Computed values

Within PBE0-D3(BJ)//ωB97X-D3(BJ), the vapor-phase protolysis CoCl₂ + (CH₃)₃CNH₂ -> Co((CH₃)₃CNH)Cl + HCl (remark: the same calculation in ωB97M-V missed its lab check on transition metals' reaction enthalpies) is found to have a heat of reaction ΔH at 298 K of 74.3 kJ mol⁻¹.

the gas-phase oxidative addition of HBr to PtCl₂(CO) to form PtHBrCl₂(CO) was studied in r2SCAN-D4//ωB97X-D3(BJ) (remark: the same calculation in ωB97M-V missed its lab check on transition metals' reaction enthalpies), where its heat of reaction ΔH at 298 K equals -39.0 kJ mol⁻¹.

the gas-phase ligand exchange Nb(N(CH3)2)5 + BH3 → NbH(N(CH3)2)4 + BH2N(CH3)2 was studied in PBE0-D3(BJ)//ωB97X-D3(BJ) (remark: not checked against measurements), where its heat of reaction ΔH at 298 K equals -115.7 kJ mol⁻¹.

Within r2SCAN-D4//ωB97X-D3(BJ), gas-phase silyl group transfer between NbI₅ and SiH₂Cl₂ producing Nb(SiHCl₂)I₄ and HI (remark: not checked against measurements; an atom bridges the metal and another atom in the product) is found to have a heat of reaction ΔH at 298 K of 85.4 kJ mol⁻¹.

the gas-phase reaction Ru(C2H5)Cp(CO)2 + Si(OH)3(Si(OH)3) → Ru(Si(OH)3)(C2H5)(CO)2 + Si(OH)3(cyclo[CHCHCHCHCH]) (second reactant: a molecular model of an oxygen vacancy, which is an Si-Si bond; surface modeled: silica) was studied in PW6B95-D3(BJ)//ωB97X-D3(BJ) (ωB97X-V for some structures) (remark: not checked against measurements), where its heat of reaction ΔH at 298 K equals 80.5 kJ mol⁻¹.

Within CCSD(T)//ωB97X-D3(BJ), the homogeneous gas reaction in which ZrCl₄ and In(CH₃)₃ swap ligands to yield Zr(CH₃)Cl₃ and In(CH₃)₂Cl (remark: not checked against measurements) is found to have a heat of reaction ΔH at 298 K of 27.1 kJ mol⁻¹.

the gas-phase addition MoO2Br2 + HCOOH → MoO(HCOO)(OH)Br2 was studied in PBE0-D3(BJ)//ωB97X-D3(BJ) (remark: not checked against measurements), where its heat of reaction ΔH at 298 K equals 5.5 kJ mol⁻¹.

Within ωB97M-V//ωB97X-D3(BJ), the gas-phase protolysis Sc(MeCp)3 + HI → Sc(MeCp)2I + MeCpH (MeCpH: 1-methylcyclopentadiene) (remark: this method missed its lab check on transition metals' reaction enthalpies) is found to have a heat of reaction ΔH at 298 K of -100.8 kJ mol⁻¹, a ΔG_rxn (100 °C, 1 bar) of -119.0 kJ mol⁻¹, a ΔG_rxn (200 °C, 1 bar) of -123.7 kJ mol⁻¹, a ΔG_rxn (300 °C, 1 bar) of -128.2 kJ mol⁻¹ and a ΔG_rxn (400 °C, 1 bar) of -132.5 kJ mol⁻¹.

the gas-phase reaction MoCl5 + cyclo[OSiH2OSiH2OSiH2OSiH2] → Mo(OSiH2OSiH2OSiH2OSiH2Cl)Cl4 (second reactant: a molecular model of a siloxane ring of four Si; surface modeled: silica) was studied in ωB97M-V//ωB97X-D3(BJ) (remark: not checked against measurements; the new group bends back onto the metal, which a surface may not allow), where its heat of reaction ΔH at 298 K equals -54.6 kJ mol⁻¹.

the gas-phase reaction SiH₂ClN(CH₃)₂ + HCl → SiHCl₂N(CH₃)₂ + H₂ was studied in CCSD(T)//ωB97X-D3(BJ), where its heat of reaction ΔH at 298 K equals -85.7 kJ mol⁻¹.

the gas-phase ligand exchange NbHCl4 + SiH4 → NbH2Cl3 + SiH3Cl was studied in r2SCAN-D4//ωB97X-D3(BJ) (remark: not checked against measurements), where its heat of reaction ΔH at 298 K equals 57.0 kJ mol⁻¹.

the homogeneous gas reaction in which Sc(C₂H₅)₂Br and Zn(C₂H₅)₂ swap ligands to yield Sc(C₂H₅)₃ and Zn(C₂H₅)Br was studied in CCSD(T)//ωB97X-D3(BJ) (remark: not checked against measurements), where its heat of reaction ΔH at 298 K equals 72.9 kJ mol⁻¹.

the gas-phase reaction GaFI₂ + HI → GaI₃ + HF was studied in PW6B95-D3(BJ)//ωB97X-D3(BJ), where its heat of reaction ΔH at 298 K equals -44.6 kJ mol⁻¹.

the gas-phase abstraction Ga(C2H5)3 + F → Ga(C2H4)(C2H5)2 + HF was studied in ωB97M-V//ωB97X-D3(BJ), where its heat of reaction ΔH at 298 K equals -188.4 kJ mol⁻¹, its ΔG_rxn (100 °C, 1 bar) equals -193.8 kJ mol⁻¹, its ΔG_rxn (200 °C, 1 bar) equals -195.9 kJ mol⁻¹, its ΔG_rxn (300 °C, 1 bar) equals -198.3 kJ mol⁻¹ and its ΔG_rxn (400 °C, 1 bar) equals -200.8 kJ mol⁻¹.

the gas-phase protolysis SnCl2 + HI → SnClI + HCl was studied in PBE0-D3(BJ)//ωB97X-D3(BJ), where its heat of reaction ΔH at 298 K equals -17.3 kJ mol⁻¹.

Within r2SCAN-D4//ωB97X-D3(BJ), the reaction Ta(N(CH₃)₂)5(g) + SiH₂Cl₂(g) → Ta(N(CH₃)₂)4(SiHCl₂)(g) + HN(CH₃)₂(g) (remark: not checked against measurements) is found to have a heat of reaction ΔH at 298 K of 45.3 kJ mol⁻¹.

Within CCSD(T)//ωB97X-D3(BJ), the homogeneous gas reaction in which MoO₂I₂ and TiCl₄ swap ligands to yield MoO₂ClI and TiCl₃I (remark: not checked against measurements) is found to have a heat of reaction ΔH at 298 K of 11.8 kJ mol⁻¹.

the gas-phase protolysis SiCl3OH + H2O → SiCl2(OH)2 + HCl was studied in ωB97M-V//ωB97X-D3(BJ), where its heat of reaction ΔH at 298 K equals -21.9 kJ mol⁻¹, its ΔG_rxn (100 °C, 1 bar) equals -20.9 kJ mol⁻¹, its ΔG_rxn (200 °C, 1 bar) equals -20.6 kJ mol⁻¹, its ΔG_rxn (300 °C, 1 bar) equals -20.5 kJ mol⁻¹ and its ΔG_rxn (400 °C, 1 bar) equals -20.5 kJ mol⁻¹.

Within r2SCAN-D4//ωB97X-D3(BJ), the gas-phase reaction Hf(CH3)2Cp2 + Si(OH)(OSiH3)3 → Hf(CH3)2Cp(OH) + Si(OSiH3)3(cyclo[CHCHCHCHCH]) (second reactant: a molecular model of a lone silanol; surface modeled: silica) (remark: not checked against measurements) is found to have a heat of reaction ΔH at 298 K of 95.6 kJ mol⁻¹.

Within ωB97M-V//ωB97X-D3(BJ), the gas-phase oxidative addition Rh(C₂H₄)(acac) + CH₄ → RhH(C₂H₄)(acac)(CH₃) (acac: acetylacetonate) (remark: this method missed its lab check on transition metals' reaction enthalpies) is found to have a heat of reaction ΔH at 298 K of -4.9 kJ mol⁻¹, a ΔG_rxn (100 °C, 1 bar) of 46.2 kJ mol⁻¹, a ΔG_rxn (200 °C, 1 bar) of 59.8 kJ mol⁻¹, a ΔG_rxn (300 °C, 1 bar) of 73.2 kJ mol⁻¹ and a ΔG_rxn (400 °C, 1 bar) of 86.4 kJ mol⁻¹.

Within r2SCAN-D4//ωB97X-D3(BJ), the gas-phase reaction Ga(C₂H₅)(NH₂)₂ + NH₃ → Ga(NH₂)₃ + C₂H₆ is found to have a heat of reaction ΔH at 298 K of -45.4 kJ mol⁻¹.

the homogeneous gas reaction in which SiF₄ and TiCl₄ swap ligands to yield SiClF₃ and TiCl₃F was studied in PW6B95-D3(BJ)//ωB97X-D3(BJ) (remark: not checked against measurements), where its heat of reaction ΔH at 298 K equals 33.6 kJ mol⁻¹.

Within PBE0-D3(BJ)//ωB97X-D3(BJ), the gas-phase reaction HfHF₃ + H₂ → HfH₂F₂ + HF (remark: the same calculation in ωB97M-V missed its lab check on transition metals' reaction enthalpies) is found to have a heat of reaction ΔH at 298 K of 214.3 kJ mol⁻¹.

the gas-phase ligand exchange Ta((CH3)3CN)(N(CH3)2)3 + SiH(CH3)3 → TaH((CH3)3CN)(N(CH3)2)2 + Si(CH3)3(N(CH3)2) was studied in PBE0-D3(BJ)//ωB97X-D3(BJ) (remark: not checked against measurements), where its heat of reaction ΔH at 298 K equals 36.7 kJ mol⁻¹.

Within r2SCAN-D4//ωB97X-D3(BJ), the gas-phase reaction WBr₃I₂ + HI → WBr₂I₃ + HBr (remark: the same calculation in ωB97M-V missed its lab check on transition metals' reaction enthalpies; strong spin-orbit coupling is left out) is found to have a heat of reaction ΔH at 298 K of 9.4 kJ mol⁻¹.

gas-phase Zr(N(CH₃)₂)4 + H -> Zr(CH₃NCH₂)(N(CH₃)₂)3 + H₂ was studied in r2SCAN-D4//ωB97X-D3(BJ) (remark: the same calculation in ωB97M-V missed its lab check on transition metals' reaction enthalpies), where its heat of reaction ΔH at 298 K equals -77.2 kJ mol⁻¹.

the gas-phase reaction Mo(N(CH3)2)4 + SiH(NH2)3 → MoH(N(CH3)2)3 + Si(NH2)3(N(CH3)2) (second reactant: a molecular model of a hydride on nitride; surface modeled: silicon nitride) was studied in r2SCAN-D4//ωB97X-D3(BJ) (remark: not checked against measurements), where its heat of reaction ΔH at 298 K equals 3.3 kJ mol⁻¹.

the formation of Si(CH₃)₃ and CHF₃ from SiH(CH₃)₃ and CF₃ via gas-phase abstraction was studied in PBE0-D3(BJ)//ωB97X-D3(BJ), where its heat of reaction ΔH at 298 K equals -50.2 kJ mol⁻¹.

Within PBE0-D3(BJ)//ωB97X-D3(BJ), the gas-phase reaction Si(CH3)3(OCH3) + SiCl(OSiH3)3 → SiCl(CH3)3 + Si(OCH3)(OSiH3)3 (second reactant: a molecular model of a chloride; surface modeled: silica) (remark: not checked against measurements) is found to have a heat of reaction ΔH at 298 K of -25.1 kJ mol⁻¹.

the gas-phase protolysis MoO2F2 + CH3CH(CH3)OH → MoO2(CH3CH(CH3)O)F + HF was studied in PW6B95-D3(BJ)//ωB97X-D3(BJ) (remark: the same calculation in ωB97M-V missed its lab check on transition metals' reaction enthalpies), where its heat of reaction ΔH at 298 K equals -5.5 kJ mol⁻¹.

the homogeneous gas reaction in which Ti(CH₃)Cl₃ and SiH(CH₃)₃ swap ligands to yield TiH(CH₃)Cl₂ and SiCl(CH₃)₃ was studied in ωB97M-V//ωB97X-D3(BJ) (remark: not checked against measurements), where its heat of reaction ΔH at 298 K equals 66.9 kJ mol⁻¹, its ΔG_rxn (100 °C, 1 bar) equals 60.8 kJ mol⁻¹, its ΔG_rxn (200 °C, 1 bar) equals 59.1 kJ mol⁻¹, its ΔG_rxn (300 °C, 1 bar) equals 57.4 kJ mol⁻¹ and its ΔG_rxn (400 °C, 1 bar) equals 55.6 kJ mol⁻¹.

Within PBE0-D3(BJ)//ωB97X-D3(BJ), the gas-phase protolysis Ti(CH3O)2Cl2 + CH3OH → Ti(CH3O)3Cl + HCl (remark: the same calculation in ωB97M-V missed its lab check on transition metals' reaction enthalpies) is found to have a heat of reaction ΔH at 298 K of 17.6 kJ mol⁻¹.